* RuIrO<sub>4</sub> (ruthenium iridium oxide) (Pmn2<sub>1</sub>, No. 31): GGA-PBEsol V/N 10 Å³ per atom
* PSF<sub>3</sub> (Pmn2<sub>1</sub>, No. 31): HSE06+D3 calculated energy gap 6.0 eV
* TiZnCd2 (P4/mmm), on the lattice of TiZnIn2: HSE (remark: doubtful: differences from other cells or methods may come from unequal k-meshes, smearings or other settings) Voigt–Reuss–Hill shear modulus 39.11 GPa, aggregate Young's modulus Y (VRH) 100.0 GPa, second-order elastic constant C<sub>11</sub> 110.5 GPa, second-order elastic constant C<sub>12</sub> 46.52 GPa, second-order elastic constant C<sub>13</sub> 63.46 GPa, second-order elastic constant C<sub>33</sub> 114.2 GPa
* MgCdGe<sub>2</sub>P<sub>3</sub>As (P1, No. 1): HSE calculated energy gap 1.9 eV
* Li2V2SeTe3 (P3m1), at 4 GPa: GGA-PBEsol unit-cell parameter a 3.501 Å, cell parameter along the c axis 13.98 Å, crystal density 6.463 g/cm3, mean NN distance 2.612 Å, average of the 6 shortest interatomic distances from the V site 2.605 Å
* C<sub>2</sub>H<sub>6</sub>N<sub>4</sub>Se<sub>2</sub> (P2<sub>1</sub>/c, No. 14), at 4.5 gigapascals: r2SCAN+D3(BJ) calculated smallest direct gap 1.189 eV
* WRhCoCu (F-43m): r²SCAN (remark: doubtful: the cell is unstable against strain in DFT) Voigt–Reuss–Hill shear modulus 43.13 GPa, aggregate Young's modulus Y (VRH) 122.2 GPa, second-order elastic constant C<sub>11</sub> 253.2 GPa, second-order elastic constant C<sub>12</sub> 241.7 GPa, second-order elastic constant C<sub>44</sub> 117.8 GPa, polycrystalline Poisson's ratio ν (Hill average) 0.417
* In<sub>4</sub>N<sub>2</sub>PSb (Amm2, No. 38): WC density of states N(E) averaged over approximately E<sub>F</sub> ± 0.2 eV 0.178 states/eV per atom
* InGa<sub>3</sub>AsSb<sub>3</sub> (Pmm2, No. 25): r2SCANh calculated smallest direct gap 0.574 eV
* HfRuGe (hafnium ruthenium germanide) (Pnma, No. 62): r2SCAN+SOC density of states N(E) averaged over approximately E<sub>F</sub> ± 0.4 eV 0.349 states/eV per atom
* NbMoF6 (P4/mmm): r²SCAN V/N 17 Å³ per atom
* NaHg<sub>2</sub>GaS<sub>4</sub> (sodium mercury gallium sulfide) (I-42m, No. 121), +2.25% (001) biaxial strain: revTPSS V/N 25 Å³ per atom
* YTaPb (P4/nmm): AM05 calculated energy gap 0.0 eV
* Ag2CdSiTe4 (I-4): HSE crystal density 5.668 g/cm3, mean NN distance 2.639 Å, unit-cell parameter a 6.411 Å, cell parameter along the c axis 12.36 Å, average of the 4 shortest interatomic distances from the Cd site 2.834 Å
* C<sub>10</sub>H<sub>14</sub>FeN<sub>4</sub>O<sub>12</sub> (P-1, No. 2), at 4 gigapascals: r2SCAN+rVV10 softest optical mode frequency at q = 0 (negative if unstable) 70.00 cm-1
* C<sub>7</sub>H<sub>7</sub>ClO<sub>4</sub> (P-1, No. 2): PBEsol+D3(BJ) (remark: doubtful) hole conductivity effective mass (directional harmonic mean) 5.075 m_0
* HfCrRuAl intermetallic (F-43m, No. 216), +2.4% (111) biaxial strain: r²SCAN unit-cell parameter a 6.356 Å, crystal density 9.284 g/cm3, mean NN distance 2.678 Å, minimum first-shell distance around Ru 2.665 Å, maximum distance from Ru to its first-shell neighbors 2.780 Å, strain perpendicular to the (111) plane -1.139 %
* CaScSb<sub>2</sub> (calcium scandium antimonide) (I4/mmm, No. 139), +3.6% (001) biaxial strain: GGA-PBEsol density of states N(E) averaged over approximately E<sub>F</sub> ± 0.2 eV 0.709 states/eV per atom, ΔE vs. the undeformed cell 18.77 meV/atom, average in-plane normal stress (+ tensile, − compressive) 2.913 GPa
* CaTa<sub>2</sub>O<sub>6</sub> (calcium tantalum oxide) (P4/mmm, No. 123): HSE E<sub>form</sub> -3.1 eV atom⁻¹
* NiPSiO (Pmc2<sub>1</sub>, No. 26): PET-OMat-S (machine-learned potential) (remark: doubtful: it relaxed to a cell whose proportions differ from the given one's by over 8%) V/N 16 Å³ per atom
* BaAg<sub>2</sub> intermetallic (Cmmm, No. 65): HISS bulk modulus 31 GPa
* Na<sub>2</sub>MnS<sub>2</sub> (sodium manganese sulfide) (Ibam, No. 72), with the lattice vectors of Na<sub>2</sub>CoS<sub>2</sub>: GGA-PBEsol density of states N(E) averaged over approximately E<sub>F</sub> ± 0.2 eV 0.299 states/eV per atom, spin polarization ratio near the Fermi energy 21.69 %, Voigt–Reuss–Hill shear modulus 12.46 GPa, aggregate Young's modulus Y (VRH) 34.01 GPa, largest local magnetic moment (spin contribution) 3.942 μB, polycrystalline Poisson's ratio ν (Hill average) 0.365
* CoNi<sub>4</sub> intermetallic (I4/m, No. 87), sheared by +4.5% between the [110] and [001] axes: HISS net magnetization 1.0 μB/atom
* Pd8Ga6SnGe (R3), +1% biaxial strain in the (0001) plane: PET-OMAD-S (machine-learned potential) ΔE vs. the undeformed cell 1.704 meV/atom, average in-plane normal stress (+ tensile, − compressive) 1.768 GPa